Computed values

At the r2SCAN+rVV10 level, the ligand transfer F* + Sn(acac)2 → acac* + SnF(acac), which hands acac to a top Al atom (originally bonded to 6 F) on α-AlF3(01-12), six-coordinated site (1.92 nm² surface cell) (remark: the product has a lower form) shows a r(O–Al) for the newly formed bond, product of 1.76 Å.